DFT results

PBEsol predicts that HoTiGe(100) surface [P4/nmm] (film 4.0 angstroms in thickness) has a DOS near EF (about ±0.2 eV) of 2.363 states/eV per atom, a spin polarization near the Fermi level of -55.61 % and a maximum atom-resolved spin moment of 3.487 μ_B. rMS-RPBEl gives YZnRhGe2(100) surface [I-4m2] (film 4.0 angstroms in thickness) a DOS near EF (about ±0.2 eV) of 0.491 states/eV per atom. rev-vdW-DF2 gives a slab cut parallel to the (110) plane of YPd2Sn (thickness: approx. 7 Å) a DOS near EF (about ±0.2 eV) of 0.409 states/eV per atom. r2SCAN+SOC predicts that the (100) surface of PdZrSb2 [P4/nmm] (6.3 Å film) (remark: doubtful) has a DOS near EF (about ±0.2 eV) of 0.538 states/eV per atom. MS-B86bl predicts that L21 TaCo2Ga has a DOS near EF (about ±0.2 eV) of 0.204 states/eV per atom, an average vF of 4.823 10⁵ m/s, a spin polarization near the Fermi level of 99.99 % and a maximum atom-resolved spin moment of 1.092 μ_B. PBEsol predicts that Ba2Au3 [R-3m] has a DOS near EF (about ±0.2 eV) of 0.490 states/eV per atom, a modulus of rigidity (Hill average) of 14.72 GPa, a Hill-averaged Young's modulus of 39.38 GPa, an elastic stiffness constant C11 of 73.22 GPa, an elastic stiffness constant C12 of 47.30 GPa and an elastic stiffness constant C13 of 30.47 GPa. HSE06 predicts that CaIrSn(10-10) surface [P-62m] (film 12.4 angstroms in thickness) (remark: doubtful) has a DOS near EF (about ±0.2 eV) of 0.321 states/eV per atom. r²SCAN predicts that Ta3NbV [C2/m] has a DOS near EF (about ±0.2 eV) of 1.389 states/eV per atom. LDA gives Co2NiAl3 [P4/mmm] a DOS near EF (about ±0.2 eV) of 0.608 states/eV per atom. SG4 predicts that Y5CuGa4 [P4/mmm] has a DOS near EF (about ±0.2 eV) of 0.638 states/eV per atom. r2SCAN+SOC gives ScPt2Zn2Ga2(0001) surface [R-3m] (film 13.8 angstroms in thickness) a DOS near EF (about ±0.2 eV) of 0.447 states/eV per atom. r²SCAN predicts that LaYPt2(110) surface [Amm2] (film 10.2 angstroms in thickness) has a DOS near EF (about ±0.2 eV) of 0.790 states/eV per atom. PBEsol predicts that Ba2AuSi [R3m] has a DOS near EF (about ±0.2 eV) of 0.777 states/eV per atom and an average vF of 2.979 10⁵ m/s. PBEsol predicts that Sc3Cu(010) surface [Immm] (film 7.1 angstroms in thickness) has a DOS near EF (about ±0.2 eV) of 1.849 states/eV per atom. r2SCAN+rVV10 predicts that Co3Ga2Al [P4/mmm] has a DOS near EF (about ±0.2 eV) of 0.539 states/eV per atom. HSE06 gives VNiSi(100) surface [Pnma] (film 11.8 angstroms in thickness) a DOS near EF (about ±0.2 eV) of 0.614 states/eV per atom.